{"compound": "Hf2ON2", "space_group": "C2/m", "method": "r2SCAN", "average QTAIM atomic volume of Hf [Å^3]": 10.4, "average QTAIM atomic volume of O [Å^3]": 12.3, "average QTAIM atomic volume of N [Å^3]": 13.0}
{"compound": "Zn2In3", "space_group": "#194", "method": "r2SCAN", "average QTAIM atomic volume of Zn [Å^3]": 18.2, "average QTAIM atomic volume of In [Å^3]": 25.3}
{"compound": "RbCaBiBr6", "space_group": "#149", "method": "r2SCAN+rVV10", "average QTAIM atomic volume of Rb [Å^3]": 29.7, "average QTAIM atomic volume of Ca [Å^3]": 13.8, "average QTAIM atomic volume of Bi [Å^3]": 22.0, "average QTAIM atomic volume of Br [Å^3]": 44.0}
{"compound": "BaSnAs2", "space_group": "#122", "method": "r2SCAN+rVV10", "average QTAIM atomic volume of Ba [Å^3]": 29.5, "average QTAIM atomic volume of Sn [Å^3]": 24.2, "average QTAIM atomic volume of As [Å^3]": 35.4}
{"compound": "Ca2NiZn", "space_group": "#38", "method": "r2SCAN", "average QTAIM atomic volume of Ca [Å^3]": 16.4, "average QTAIM atomic volume of Ni [Å^3]": 31.9, "average QTAIM atomic volume of Zn [Å^3]": 30.7}
{"compound": "KMoSbO5", "space_group": "P21/c", "method": "r2SCAN", "average QTAIM atomic volume of K [Å^3]": 19.5, "average QTAIM atomic volume of Mo [Å^3]": 11.4, "average QTAIM atomic volume of Sb [Å^3]": 22.4, "average QTAIM atomic volume of O [Å^3]": 17.6}
{"compound": "RbEuSb", "space_group": "#129", "method": "r2SCAN+rVV10", "average QTAIM atomic volume of Rb [Å^3]": 35.1, "average QTAIM atomic volume of Eu [Å^3]": 25.9, "average QTAIM atomic volume of Sb [Å^3]": 66.5}
{"compound": "Ca2SnBi2", "space_group": "P63/mmc", "method": "r2SCAN+rVV10", "average QTAIM atomic volume of Ca [Å^3]": 16.6, "average QTAIM atomic volume of Sn [Å^3]": 32.1, "average QTAIM atomic volume of Bi [Å^3]": 47.3}
{"compound": "Ni5Pt2Ga2", "space_group": "C2/m", "method": "r2SCAN", "average QTAIM atomic volume of Ni [Å^3]": 10.8, "average QTAIM atomic volume of Pt [Å^3]": 17.4, "average QTAIM atomic volume of Ga [Å^3]": 10.9}
{"compound": "Fe2P5O16", "space_group": "#13", "method": "r2SCAN+U", "average QTAIM atomic volume of Fe [Å^3]": 7.2, "average QTAIM atomic volume of P [Å^3]": 2.8, "average QTAIM atomic volume of O [Å^3]": 16.1}
{"compound": "BaAlBrCl4", "space_group": "#12", "method": "r2SCAN+rVV10", "average QTAIM atomic volume of Ba [Å^3]": 27.3, "average QTAIM atomic volume of Al [Å^3]": 4.5, "average QTAIM atomic volume of Br [Å^3]": 44.1, "average QTAIM atomic volume of Cl [Å^3]": 34.6}
{"compound": "Nb3Pt4Al2", "space_group": "#12", "method": "r2SCAN", "average QTAIM atomic volume of Nb [Å^3]": 13.6, "average QTAIM atomic volume of Pt [Å^3]": 22.1, "average QTAIM atomic volume of Al [Å^3]": 6.0}
{"compound": "Tm6UO12", "space_group": "#148", "method": "r2SCAN", "average QTAIM atomic volume of Tm [Å^3]": 12.3, "average QTAIM atomic volume of U [Å^3]": 14.3, "average QTAIM atomic volume of O [Å^3]": 13.8}
{"compound": "YCo(CN)6", "space_group": "#194", "method": "r2SCAN", "average QTAIM atomic volume of Y [Å^3]": 13.9, "average QTAIM atomic volume of Co [Å^3]": 7.7, "average QTAIM atomic volume of C [Å^3]": 10.4, "average QTAIM atomic volume of N [Å^3]": 21.8}
{"compound": "BaPdPtGa2", "space_group": "#119", "method": "r2SCAN", "average QTAIM atomic volume of Ba [Å^3]": 26.1, "average QTAIM atomic volume of Pd [Å^3]": 21.3, "average QTAIM atomic volume of Pt [Å^3]": 25.1, "average QTAIM atomic volume of Ga [Å^3]": 18.5}
{"compound": "MoNiIr", "space_group": "#44", "method": "r2SCAN", "average QTAIM atomic volume of Mo [Å^3]": 12.6, "average QTAIM atomic volume of Ni [Å^3]": 10.9, "average QTAIM atomic volume of Ir [Å^3]": 16.7}
{"compound": "Ca2PtO4", "space_group": "#74", "method": "r2SCAN", "average QTAIM atomic volume of Ca [Å^3]": 12.9, "average QTAIM atomic volume of Pt [Å^3]": 13.5, "average QTAIM atomic volume of O [Å^3]": 14.8}
{"compound": "LiHgI", "space_group": "#63", "method": "r2SCAN+rVV10", "average QTAIM atomic volume of Li [Å^3]": 4.2, "average QTAIM atomic volume of Hg [Å^3]": 43.9, "average QTAIM atomic volume of I [Å^3]": 54.1}
{"compound": "FePt3Sb8", "space_group": "#10", "method": "r2SCAN", "average QTAIM atomic volume of Fe [Å^3]": 13.8, "average QTAIM atomic volume of Pt [Å^3]": 22.9, "average QTAIM atomic volume of Sb [Å^3]": 24.4}
{"compound": "MnInCrS4", "space_group": "Imma", "method": "r2SCAN", "average QTAIM atomic volume of Mn [Å^3]": 14.6, "average QTAIM atomic volume of In [Å^3]": 14.6, "average QTAIM atomic volume of Cr [Å^3]": 10.0, "average QTAIM atomic volume of S [Å^3]": 25.6}
{"compound": "Pt8Ga3Ge", "space_group": "#6", "method": "r2SCAN", "average QTAIM atomic volume of Pt [Å^3]": 17.4, "average QTAIM atomic volume of Ga [Å^3]": 10.0, "average QTAIM atomic volume of Ge [Å^3]": 11.1}
{"compound": "Ga2ThBr6", "space_group": "#58", "method": "r2SCAN+rVV10", "average QTAIM atomic volume of Ga [Å^3]": 23.8, "average QTAIM atomic volume of Th [Å^3]": 21.5, "average QTAIM atomic volume of Br [Å^3]": 40.5}
{"compound": "Rb6PbBr8", "space_group": "R-3", "method": "r2SCAN+rVV10", "average QTAIM atomic volume of Rb [Å^3]": 28.3, "average QTAIM atomic volume of Pb [Å^3]": 24.9, "average QTAIM atomic volume of Br [Å^3]": 43.1}
{"compound": "La4O4Te3", "space_group": "Amm2", "method": "r2SCAN", "average QTAIM atomic volume of La [Å^3]": 20.5, "average QTAIM atomic volume of O [Å^3]": 15.1, "average QTAIM atomic volume of Te [Å^3]": 38.8}
{"compound": "Sc(NO3)3", "space_group": "P21/c", "method": "r2SCAN+rVV10", "average QTAIM atomic volume of Sc [Å^3]": 8.5, "average QTAIM atomic volume of N [Å^3]": 5.5, "average QTAIM atomic volume of O [Å^3]": 13.3}
{"compound": "TiMoSi4", "space_group": "#12", "method": "r2SCAN", "average QTAIM atomic volume of Ti [Å^3]": 9.5, "average QTAIM atomic volume of Mo [Å^3]": 14.7, "average QTAIM atomic volume of Si [Å^3]": 14.5}
{"compound": "MgAu2Zn", "space_group": "#194", "method": "r2SCAN", "average QTAIM atomic volume of Mg [Å^3]": 6.2, "average QTAIM atomic volume of Au [Å^3]": 25.5, "average QTAIM atomic volume of Zn [Å^3]": 14.1}
{"compound": "SrGaNbO5", "space_group": "#15", "method": "r2SCAN", "average QTAIM atomic volume of Sr [Å^3]": 17.0, "average QTAIM atomic volume of Ga [Å^3]": 8.9, "average QTAIM atomic volume of Nb [Å^3]": 8.8, "average QTAIM atomic volume of O [Å^3]": 14.9}
{"compound": "Ti3PdZn6", "space_group": "#11", "method": "r2SCAN", "average QTAIM atomic volume of Ti [Å^3]": 12.0, "average QTAIM atomic volume of Pd [Å^3]": 17.8, "average QTAIM atomic volume of Zn [Å^3]": 15.8}
{"compound": "Eu2SiSe4", "space_group": "#11", "method": "r2SCAN+rVV10", "average QTAIM atomic volume of Eu [Å^3]": 21.0, "average QTAIM atomic volume of Si [Å^3]": 7.8, "average QTAIM atomic volume of Se [Å^3]": 33.8}
{"compound": "LuMoO4Cl", "space_group": "#2", "method": "r2SCAN", "average QTAIM atomic volume of Lu [Å^3]": 12.1, "average QTAIM atomic volume of Mo [Å^3]": 10.8, "average QTAIM atomic volume of O [Å^3]": 15.8, "average QTAIM atomic volume of Cl [Å^3]": 29.8}
{"compound": "La4InBiN", "space_group": "#63", "method": "r2SCAN+rVV10", "average QTAIM atomic volume of La [Å^3]": 26.0, "average QTAIM atomic volume of In [Å^3]": 45.7, "average QTAIM atomic volume of Bi [Å^3]": 47.8, "average QTAIM atomic volume of N [Å^3]": 15.6}